1. SnMoS3Te (space group P3m1): revTPSS D(E) averaged from about 0.2 eV below to about 0.2 eV above EF 0.127 states/eV per atom
2. Cu2Si (space group #63): N12 D(E) averaged from about 0.2 eV below to about 0.2 eV above EF 0.228 states/eV per atom, E − E(P-62m) 11.25 meV per atom
3. V4CN3 (space group #25): mBEEF D(E) averaged from about 0.2 eV below to about 0.2 eV above EF 0.576 states/eV per atom
4. Ti2NAs (space group #160): vdW-DF3-opt1 D(E) averaged from about 0.2 eV below to about 0.2 eV above EF 0.222 states/eV per atom, average vF 3.648 10⁵ m/s
5. TiIn3 (space group #139): rev-vdW-DF2 D(E) averaged from about 0.2 eV below to about 0.2 eV above EF 0.538 states/eV per atom, average vF 4.279 10⁵ m/s
6. C49 TiSi2 (space group #63), uniaxial strain ε = +4.5% along [001]: rMS-RPBEl D(E) averaged from about 0.2 eV below to about 0.2 eV above EF 0.271 states/eV per atom, strain energy 22.93 meV per atom, applied uniaxial stress (σ > 0 for tension) 11.19 GPa
7. Ta4Ru3 (space group #191): HSE06 hybrid DFT D(E) averaged from about 0.2 eV below to about 0.2 eV above EF 1.043 states/eV per atom
8. TiMoGe4 (space group #12), constrained to the VMoGe4 lattice: DFT (PBEsol) D(E) averaged from about 0.2 eV below to about 0.2 eV above EF 0.340 states/eV per atom, direction-averaged Drude plasma frequency 4.749 eV, (ρλ)_avg over directions 14.02 10⁻¹⁶ Ω m²
9. zinc-blende SnGe: WC D(E) averaged from about 0.2 eV below to about 0.2 eV above EF 0.048 states/eV per atom
10. MgLuZn (space group #189): rMS-RPBEl D(E) averaged from about 0.2 eV below to about 0.2 eV above EF 0.637 states/eV per atom
11. TiMoN2 (space group I41/amd), on the lattice of TiNbN2: DFT (PBEsol) D(E) averaged from about 0.2 eV below to about 0.2 eV above EF 0.627 states/eV per atom
12. Zr2NiPb (space group #11): BLYP D(E) averaged from about 0.2 eV below to about 0.2 eV above EF 1.107 states/eV per atom